NbTa (Cmmm, no. 65) by r2SCAN+rVV10 => ΔHf 0.0 eV atom⁻¹
SnCoF₆ (R-3, no. 148) by r2SCAN+U => net magnetization 0.0 Bohr magnetons per atom
body-centered cubic W, (110) surface plane by r2SCAN => work function Φ 4.9 eV [expt.: work function 5.24 eV (single crystal, (110) face, 300 K, photoemission)]
W4B3 (Pc), (100) surface by r2SCAN => surface energy 3.3 J m-2
Bi3SbS6 (P21/m), (10-2) surface by r2SCAN+D4 => ionization potential 5.5 eV
Ir₃Si₂ (P-3m1, no. 164), interstitial B by r2SCAN => ΔV_rel(B_i) 3.8 Å³, net cell magnetic moment change ΔM for one added B atom 0.00 μB
Ni₅Si₂ (P4/mmm, no. 123), (100) surface plane, no spin by r2SCAN => surface energy 2.2 J m-2
Na2CrO4 (Cmcm) by r2SCAN => ΔHf -2.1 eV atom⁻¹ [expt.: formation enthalpy -1342.2 kJ/mol (298 K)]
MnTiSe4 (P2/m) by r2SCAN+U+rVV10 => density 5.26 g cm⁻³, energy relative to competing phases 78 meV/atom, N(EF) 0.40 per eV per atom
Ti₆ZnN₄ (Cmcm, no. 63) by r2SCAN+rVV10 => elongation ratio of the Wulff shape 1.1, particle flatness (Wulff model) 1.059, proportion of the equilibrium particle surface occupied by the dominant facet type 50 %, average surface energy of the equilibrium crystal shape 2.21 J m-2, E_form (5 nm NP) -1.376 eV atom⁻¹, ECS sphericity 0.87
Bi₉LiSi₆O₂₆ (P3, no. 143) by r2SCAN => computed energy band gap 3.8 eV
monoclinic WZnO₄ by r2SCAN+U => net magnetization 0.0 Bohr magnetons per atom
layered NbLiO₂, interstitial Co by the study of a defect (r2SCAN, against HSE06's band edges) => E_form (mid-gap Fermi level, growth conditions favoring the defect) 6.01 eV, interstitial formation energy at mid-gap (elemental reference) 6.01 eV
MoBi₁₄O₂₄ (P1, no. 1), interstitial Li by r2SCAN, against HSE06's band edges => depth of the donor charge transition level from the CBM 0.70 eV, defect acceptor level above the valence band edge 3.22 eV, deepest defect energy level (above the VBM or below the CBM, whichever is closer) 0.70 eV
KAg2AsO4 (I-42m) by r2SCAN => ΔHf -1.1 eV atom⁻¹
Ta₂P₄O₁₅ (P2₁, no. 4), (100) surface plane by r2SCAN => surface energy 0.9 J m-2
Co₇Fe (Fm-3m, no. 225), interstitial C by r2SCAN => binding energy Eb of one inserted C atom -1.39 eV, ΔV_rel(C_i) 4.0 Å³, net cell magnetic moment change ΔM for one added C atom -1.69 μB
Zr2Nb2C3 (C2/m), (31-1) surface by PET-MAD => non-dissociative H₂O adsorption energy for structures optimised and evaluated with a machine-learning interatomic potential -0.90 eV
Rh₂NiCeB (P4mm, no. 99), (001) surface plane by the study of adsorption in HSE06 (starting from r2SCAN's structures) => N adsorption energy (HSE06) -1.16 eV, O adsorption energy (HSE06) -1.67 eV, HSE06 adsorption energy of N relative to that of O 0.51 eV
NbHoGe (P4/nmm, no. 129) by r2SCAN => elastic shear modulus 55 GPa, modulus of elasticity in tension 141 GPa
Ti₂ON₂ (P1, no. 1), (010) surface plane by r2SCAN => surface energy 1.4 J m-2
TaTiN (P4/nmm, no. 129), (001) surface plane, slab: large by RPBE => RPBE adsorption energy of H 0.47 eV, energy of adsorption of OH (GGA-RPBE) -0.607 eV, RPBE adsorption energy of H relative to that of OH 1.08 eV
FeRh6Al3 (P21/m), (10-2) surface by RPBE => RPBE adsorption energy of O -0.23 eV, energy of adsorption of CO (GGA-RPBE) -1.66 eV, RPBE adsorption energy of O relative to that of CO 1.43 eV
wurtzite-stannite MgCu₂SiS₄ by a calculation of effective masses (r2SCAN on HSE06+D3's structure, without spin-orbit coupling) => splitting between the spin-up and spin-down conduction band minima 0.00 eV, CB to CB+1 separation ΔE at the CBM k-point 0.43 eV, closest approach in energy of the top valence band to the next lower band around the VBM 0.10 eV, minimum eigenvalue of the hole effective-mass tensor 0.62 mₑ, mh* along the heaviest direction 3.83 mₑ, energy separation between the VBM and the opposite-spin valence band edge 0.00 eV
palmierite-type V₂Ba₃O₈ by r2SCAN => εs 19 [expt.: static permittivity 13 (ceramic, at microwave frequency)]
NiCsAsO₄ (R-3, no. 148) by r2SCAN+U => OH adsorption free energy 1.18 eV, O₂ evolution overvoltage 1.20 V, free energy change from *OH to *O 2.43 eV
TiGeSi (C2/c), (130) surface by r2SCAN => surface energy 1.5 J m-2
CuSb (P6₃/mmc, no. 194) by r2SCAN => B0 93 GPa
Ti₂Zr (P6/mmm, no. 191) by r2SCAN => atomic volume 20 Å^3/atom
antiperovskite InLa₃O, (110) surface plane by r2SCAN+rVV10 => work function Φ 2.8 eV
orthorhombic perovskite VCaO₃, (120) surface plane by r2SCAN => work function Φ 4.1 eV
Fe₂Ba₃O₆ (R-3, no. 148) by r2SCAN+U => atomic volume 18 Å^3/atom